DFT results

RPBE//r2SCAN+rVV10 run on bulk YF3 in Pnma, etch reaction YF3(s) + 2 H2(g) → YH2F(g) + 2 HF(g) (remark: only r2SCAN+rVV10 has a lab check's verdict) finished: overall reaction energy per atom removed = 7.27 eV
r2SCAN+rVV10 run on crystalline NiO in Fm-3m, etch reaction NiO(s) + 2 CH3COOH(g) → Ni(CH3COO)2(g) + H2O(g) (remark: a structure isn't fully relaxed; another spin state is close in energy) finished: overall reaction energy per atom removed = 1.27 eV
r2SCAN+rVV10 run on fluorinated monoclinic ZrO₂(1̄11) surface at a F coverage of 18.0 nm⁻², reaction Zr* + 4 F* + pyridine(g) → Zr vacancy + ZrF4(py)(g) (py = pyridine) at a top Zr atom (originally bonded to already come out onto the surface, 6.4 Å from its site, and has 6 F), rebuilt surface, 1.33 nm² simulation cell (remark: not checked against measurements; the surface has many rebuilt forms, and lower ones may exist; the surface is metastable, as it has a lower form) finished: overall reaction energy per atom removed = 1.40 eV
r2SCAN+rVV10 run on crystalline ZnCl₂ in Pna21, etch reaction ZnCl2(s) + 2 HCOOH(g) → Zn(HCOO)2(g) + 2 HCl(g) finished: overall reaction energy per atom removed = 2.41 eV
r2SCAN+rVV10 run on fluorinated (101̄0) facet of wurtzite-phase ZnO carrying 11.9 F per square nanometre, reaction Zn* + 2 F* + 2 NH3(g) → Zn vacancy + Zn(NH2)2(g) + 2 HF(g) at a top Zn atom (originally bonded to 4 F and 1 O), 1.34 nm² surface cell (remark: this method missed its lab check on which materials etch; the surface is metastable, as it has a lower form) finished: overall reaction energy per atom removed = 3.84 eV
HSE06-D3(BJ)//r2SCAN+rVV10 run on fluorinated monoclinic HfO2(-111), with 18.3 F per nm², reaction Hf* + 4 F* + 2 CO(g) → Hf vacancy + HfF4(CO)2(g) at a top Hf atom (originally bonded to already come out onto the surface, 6.3 Å from its site, and has 6 F), in a rebuilt form of the surface, 1.31 nm² cell (remark: not checked against measurements; the surface has many rebuilt forms, and lower ones may exist; the surface is metastable, as it has a lower form) finished: overall reaction energy per atom removed = 2.10 eV
RPBE//r2SCAN+rVV10 run on crystalline GaF₃ in R-3c, etch reaction GaF3(s) + 2 HNMe2(g) → GaF(NMe2)2(g) + 2 HF(g) (remark: only r2SCAN+rVV10 has a lab check's verdict) finished: overall reaction energy per atom removed = 2.12 eV
HSE06-D3(BJ)//r2SCAN+rVV10 run on NiCl₂(101̄4) surface, reaction Ni* + 2 Cl* + 2 CH4(g) → Ni vacancy + Ni(CH3)2(g) + 2 HCl(g) at a top Ni atom (originally bonded to 5 Cl), 1.44 nm² surface cell (remark: r2SCAN+rVV10 missed its lab check on which materials etch; another spin state is close in energy) finished: overall reaction energy per atom removed = 7.14 eV